| Crystal | Case | Functional | Remark | min. principal dielectric constant (static) | Intermediate principal static relative permittivity | max. principal static k-value |
|---|---|---|---|---|---|---|
| perovskite-phase SrTiO3 with 1 indium and 1 niobium co-substituted for titanium in every 4 formula units | lowest-energy configuration found, zero stress, space group P1, pseudocubic axes a ≤ b ≤ c, single-domain response at 0 K and constant strain | GGA-PBEsol | the same calculation in r2SCAN+rVV10 missed its lab check; functionals disagree on how polar it is; the cell is polar, so this may be a frozen ferroelectric's response; omits the quantum motion that keeps real SrTiO3 non-polar | 50.0 | 64.9 | 110 |
| GdScO3 perovskite | film orientation: (001), biaxial strain: -3%, space group: P21/m, axes: pseudocubic with a ≤ b, single domain, fixed strain, 0 K | r2SCAN+rVV10 with PBEsol's Born charges and ε∞ | not checked against measurements | 18.6 | 26.2 | 29.8 |
| rutile (TiO2)_16 cell with Mg occupying 1 of the Ti sites and 1 of the interstitial sites | minimum-energy arrangement among those tried, cell and ions relaxed to zero stress, Cm, a ≤ b along the undistorted rutile axes, single-domain state, fixed cell, 0 K | r2SCAN+rVV10 with PBEsol's Born charges and ε∞ | this method missed its lab check; the rutile cell can't hold a distortion that may lower it; undoped rutile TiO2 comes out much too soft | 49.4 | 74.9 | 83.5 |
| a (110) superlattice of rutile TiO2 and SiO2 | 2 and 1 cation planes in turn, stress-free, space group Cmmm, the ideal rutile cell's axes a ≤ b, single domain at 0 K and fixed strain | GGA-PBEsol | the same calculation in r2SCAN+rVV10 missed its lab check; functionals give different space groups; undoped rutile TiO2 comes out much too soft | 36.5 | 163 | 1400 |
| rutile-type TiO2 with 2 substitutional In on the Ti sublattice and 2 interstitial Li per 8-formula-unit cell | most stable configuration found, fully relaxed cell, C2 symmetry, parent rutile axes a ≤ b, monodomain response at 0 K and fixed strain | GGA-PBEsol | the same calculation in r2SCAN+rVV10 missed its lab check; the cell is polar, so this may be a frozen ferroelectric's response; undoped rutile TiO2 comes out much too soft | 21.9 | 66.9 | 96.9 |
| defective BaTiO3 in the perovskite structure with 1 Ba vacancy and 2 Ti-site Ta per 8 f.u. | lowest-energy configuration found, relaxed at zero stress, space group Cm, pseudocubic axes a ≤ b ≤ c, single domain, clamped, 0 K | LDA | the same calculation in r2SCAN+rVV10 missed its lab check; the cell is polar, so this may be a frozen ferroelectric's response | 53.7 | 95.4 | 97.9 |
| rutile TiO2 with 1 Al for Ti and 1 Ta for Ti in 8 formula units | lowest arrangement found, (001) film at -2% biaxial strain, space group Cm, the ideal rutile cell's axes a ≤ b, single domain at 0 K and fixed strain | LDA | the same calculation in r2SCAN+rVV10 missed its lab check; the cell is polar, so this may be a frozen ferroelectric's response; undoped rutile TiO2 comes out much too soft | 82.3 | 84.6 | 161 |
| 8-formula-unit SrTiO3 perovskite supercell with 4 Ca substituted for Sr | one quasi-random cell, (110) film at +2% biaxial strain, space group P1, pseudocubic axes a ≤ b, single domain at 0 K and fixed strain | r2SCAN+rVV10 with PBEsol's Born charges and ε∞ | this method missed its lab check; the perovskite cell's tilts and polarity may come from its cation order; for one orientation of the dopants; the cell is polar, so this may be a frozen ferroelectric's response; omits the quantum motion that keeps real SrTiO3 non-polar | 37.2 | 109 | 189 |